Computed values

Task: estimate the HSE06 result for the (10-10) Ca₃Mg₃In₂Ga surface [P-62m] (13.7 Å slab) (remark: doubtful: it includes the strain energy of another functional's geometry).
Answer: surface energy 0.9 J/m2